Calculated properties

* monolayer GaTe on NbS2: r2SCAN+rVV10 unrelaxed interfacial cleavage energy 0.292 J m⁻², equilibrium interlayer distance deq 3.39 angstrom, contact work function 6.29 eV, change in E_vac after adding the 2D layer -1.07 eV
* InGaAs2(001) [zincblende (100)]/LaAsTe(001): r2SCAN+rVV10 separation work 1.06 J m⁻², minimum atom–atom distance between film and substrate 2.84 angstrom, interfacial dipole 0.567 eV
* ZnGeO3(0001) on a CsO(010) substrate: r2SCAN+rVV10 with HSE06 band edges valence band offset (ZnGeO3 relative to CsO) -2.96 eV, conduction band offset (ZnGeO3 relative to CsO) -1.72 eV
* KI(100) on a monoclinic HfZrO4(001) [ferroelectric hafnia (100)] substrate: r2SCAN+rVV10 with HSE06 band edges valence band offset (KI relative to HfZrO4) 1.54 eV, conduction band offset (KI relative to HfZrO4) 0.535 eV
* CaO(100)/NiWO4(010): r2SCAN+rVV10 separation work 1.28 J m⁻², minimum atom–atom distance between film and substrate 2.03 angstrom, interfacial dipole -1.84 eV
* AlF3(01-12) on a CdTe(110) substrate: r2SCAN+rVV10 with HSE06 band edges valence band offset (AlF3 relative to CdTe) -7.29 eV, conduction band offset (AlF3 relative to CdTe) 2.16 eV
* bilayer Al2Te5: r2SCAN+rVV10 interfacial normal stiffness 35.1 GPa/nm, tangential interface stiffness (Kt) 14.5 GPa/nm, vertical separation Δz from the lower layer's top atom to the upper layer's bottom atom 2.72 angstrom
* MgRu on amorphous Al2O3: r2SCAN (remark: a learned potential made the glass) vacuum work function of the electrode cleaved from the insulator 3.29 eV, work of separation with slabs frozen at the interface geometry 1.77 J m⁻²
* Sc2C(01-11)/Ag2ZnSnS4(103) Schottky contact: r2SCAN+rVV10 with HSE06 band edges (remark: this method failed a lab check: a barrier's change between two metals on one substrate) Schottky barrier Φn 0.103 eV, Schottky barrier Φp 1.22 eV
* GaS(0001)/BeS(111)B: r2SCAN+rVV10 separation work 0.417 J m⁻², minimum atom–atom distance between film and substrate 2.24 angstrom, interfacial dipole -1.06 eV
* MoSi2(110)/ScF3(110), lattice match 2: r2SCAN+rVV10 minimum atom–atom distance between film and substrate 2.20 angstrom, interfacial dipole -1.99 eV
* Hf4Ta2AlC5 (P-3m1): r2SCAN enthalpy of formation -0.88 eV atom⁻¹
* P63/mmc Tm(10-11) on Fm-3m CaO(100): r2SCAN+rVV10 minimum atom–atom distance between film and substrate 2.26 angstrom, interfacial dipole 3.06 eV
* rhombohedral Al2O3(0001) on a Li2O(111) substrate: r2SCAN+rVV10 with HSE06 band edges valence band offset (Al2O3 relative to Li2O) -1.33 eV, conduction band offset (Al2O3 relative to Li2O) 0.202 eV
* Pd2Si/InAs(110) interface: r2SCAN with HSE06 band edges (remark: this method failed a lab check: a barrier's change between two contacts on one III–V crystal; this method failed a lab check: a barrier's change between two nitrides or other such compounds on Si or Ge) Schottky barrier Φn -0.450 eV, Schottky barrier Φp 0.699 eV
* β-Al0.75In0.25GaO3–β-(Al0.75Ga0.25)2O3 heterointerface, strained to β-Al0.5Ga1.5O3 (001): a dielectric-dependent hybrid + spin-orbit coupling (remark: this method failed a lab check: barrier for holes) valence band offset (β-Al0.75In0.25GaO3 relative to β-(Al0.75Ga0.25)2O3) 0.264 eV
* orthorhombic InZn2Mg2NS4 (Pca21): derived from HSE06 and from an estimate of the branch point (r2SCAN) shifted branch point energy EBP above the conduction band edge 0.39 eV
* Ca4SbTe3 (Pm-3m): r2SCAN volume per atom 32.5 Å³ per atom
* Fm-3m CaF2(110) on I4/mmm RbAgO(110): r2SCAN+rVV10 with HSE06 band edges valence band offset (CaF2 relative to RbAgO) -3.54 eV, conduction band offset (CaF2 relative to RbAgO) 3.07 eV
* NbSe2(0001)/Re(10-10), lattice match 2: r2SCAN+rVV10 separation work 2.06 J m⁻², minimum atom–atom distance between film and substrate 2.41 angstrom, Φ(NbSe2) − Φ(Re) 0.942 eV
* (10-1)-oriented monoclinic Cd3GeO5 surface (P21): r2SCAN specific surface energy 0.85 J m⁻²
* Pm-3m HoRh(110) on Fm-3m SrTe(100), fit 2: r2SCAN+rVV10 minimum atom–atom distance between film and substrate 2.76 angstrom, interfacial dipole 1.24 eV
* PbBrF(001)/AuI(001), lattice match 2: r2SCAN+rVV10 separation work 0.177 J m⁻², minimum atom–atom distance between film and substrate 3.61 angstrom, interfacial dipole 0.0562 eV
* (110)-oriented T2-Ta5SiB2 surface: r2SCAN specific surface energy 3.26 J m⁻²
* CaWO4(001) on a cubic LaAlO3(100) substrate: r2SCAN+rVV10 with HSE06 band edges valence band offset (CaWO4 relative to LaAlO3) -1.25 eV, conduction band offset (CaWO4 relative to LaAlO3) -0.533 eV
* ML Sb2Te3/Bi(0001): r2SCAN+rVV10 unrelaxed interfacial cleavage energy 0.316 J m⁻², equilibrium interlayer distance deq 3.21 angstrom, contact work function 3.97 eV, change in E_vac after adding the 2D layer 0.247 eV
* GaAs(110)/Cu3VSe4(110): r2SCAN+rVV10 separation work 0.811 J m⁻², minimum atom–atom distance between film and substrate 2.29 angstrom, interfacial dipole 0.225 eV
* P21/m HfSe3(001) on I-42m Cu2ZnGeS4(110): r2SCAN+rVV10 with HSE06 band edges valence band offset (HfSe3 relative to Cu2ZnGeS4) 0.122 eV, conduction band offset (HfSe3 relative to Cu2ZnGeS4) -0.713 eV
* Au(110)/MoO3(100): r2SCAN+rVV10 minimum atom–atom distance between film and substrate 2.27 angstrom, interfacial dipole -1.59 eV
* SnO2(101)/Al4CO4(010): r2SCAN+rVV10 separation work 2.10 J m⁻², minimum atom–atom distance between film and substrate 1.83 angstrom, interfacial dipole 0.144 eV
* PtSb(10-11)/cubic C(111), lattice match 3: r2SCAN+rVV10 minimum atom–atom distance between film and substrate 2.14 angstrom
* R-3m BaSiF6(11-20) on P63/mmc CaIn2P2(0001): r2SCAN+rVV10 with HSE06 band edges valence band offset (BaSiF6 relative to CaIn2P2) -6.59 eV, conduction band offset (BaSiF6 relative to CaIn2P2) 2.59 eV